Calculated properties

compound & symmetry & theory & remark & magnetic moment [μB per atom] \\
\hline
La2SnBi & Cmcm & r²SCAN & - & 0.00 \\
monoclinic Pb2Au4O8(O2) & C2/m, monoclinic & r2SCAN+rVV10 & - & 0.00 \\
orthorhombic SrLa2MnO6 & Cmcm, orthorhombic & HSE06 & - & 0.00 \\
tetragonal Li2LaV2O6 & P4/mmm, tetragonal & r²SCAN & - & 0.00 \\
CdAl3Sb5 & I41/a & r2SCAN+rVV10 & - & 0.00 \\
BiSb & R-3m & r2SCAN+D4 & - & 0.00 \\
monoclinic LaW2As5 & P2_1, monoclinic & r2SCAN+rVV10 & - & 0.00 \\
Zn9Ti3V4N16 & P-4 & r²SCAN & the magnetic order is undecided & 0.05 \\
cubic Co5Ni3 & Pn-3m, cubic & r²SCAN & - & 1.46 \\
Bi4IrO9 & P1 & r²SCAN & - & 0.00 \\
In7Ge3 & P2/m & r²SCAN & - & 0.00 \\
cubic PtGeF6 & Fm-3m, cubic & r²SCAN & - & 0.00 \\
orthorhombic Sr3HfO5 & Pmc2_1, orthorhombic & r²SCAN & - & 0.00 \\
orthorhombic Na9Ni7Al12O36 & Amm2, orthorhombic & r²SCAN & the magnetic order is undecided & 0.02 \\
trigonal SnCF8 & P31m, trigonal & r2SCAN+rVV10 & - & 0.00 \\
trigonal HfTaMoSe6 & P3, trigonal & r2SCAN+rVV10 & the magnetic order is undecided & 0.02 \\
monoclinic Ca2NiWO6 & P2_1/c, monoclinic & r2SCAN+U & - & 0.00 \\
KSiC11NF6 & Pm & r2SCAN+rVV10 & - & 0.00 \\
orthorhombic zinc tin phosphide (ZnSnP2) & Pna2_1, orthorhombic & r²SCAN & - & 0.00 \\
hexagonal MnFeAl & P6_3/mmc, hexagonal & r²SCAN & - & 1.98 \\
GeSbAsSe5 & C2 & r2SCAN+rVV10 & - & 0.00 \\
CrVTe4 & P2/m & r2SCAN+rVV10 & the magnetic order is undecided & 0.00 \\
monoclinic Cs3MgInSn3 & Pm, monoclinic & r²SCAN & - & 0.00 \\
cubic FePdAl2 & Fm-3m, cubic & r2SCAN+rVV10 & - & 0.00 \\
tetragonal Sn5Te4 & P4/nmm, tetragonal & r2SCAN+rVV10 & - & 0.00 \\
trigonal BaPb2 & P-3m1, trigonal & r2SCAN+rVV10 & - & 0.00 \\
monoclinic Ag2ScSbO5 & P2_1/c, monoclinic & r2SCAN+rVV10 & - & 0.00 \\
orthorhombic lithium tantalate (LiTaO3) & Pnma, orthorhombic & r²SCAN & - & 0.00 \\
monoclinic Sc4Si3 & P2_1/c, monoclinic & r²SCAN & the magnetic order is undecided & 0.13 \\
orthorhombic Mn5AgGe4 & Amm2, orthorhombic & r²SCAN & - & 0.01 \\
Au2HfO5 & I41/amd & r²SCAN & - & 0.00 \\
CuBO2 & I-42d & r²SCAN & - & 0.00 \\